DFT results

C in an interstitial position (Cᵢ) in MoPt₃Si₄ (Pnma) was studied in r2SCAN, where its E_bind (single C interstitial) equals -2.33 eV, its change in cell volume induced by one extra carbon atom equals 10.4 Å³ and its change in total magnetic moment of the cell on adding one C atom equals 0.00 μB. Within r2SCAN, C in an interstitial position (Cᵢ) in TiSiO₄ (F4̄3m) (remark: with the framework broken) is found to have an E_bind (single C interstitial) of -4.02 eV. Interstitial C in zinc-blende InP (F-43m) was studied in r2SCAN+rVV10, where its E_bind (single C interstitial) equals -4.54 eV, its change in cell volume induced by one extra carbon atom equals 15.6 Å³ and its change in total magnetic moment of the cell on adding one C atom equals 2 μB. Interstitial C in CuGe64 (R-3m) was studied in r2SCAN, where its E_bind (single C interstitial) equals -3.26 eV, its change in cell volume induced by one extra carbon atom equals 6.7 Å³ and its change in total magnetic moment of the cell on adding one C atom equals 0.00 μB.